First-principles data

Within B3LYP-D4/C-PCM, the first-order saddle point in the aqueous H3O⁺ acid hydrolysis of the Zn-S bond of the Zn(OH)(H2O)2-SH cluster modelling ZnS (3 further explicit waters, etchant at 1 mol/L, hydrolysis; at this point: Zn-S breaks) is found to have a d(Zn–S) for the bond to the leaving group of 3.329 Å and a magnitude of the imaginary wavenumber of 70 cm^-1.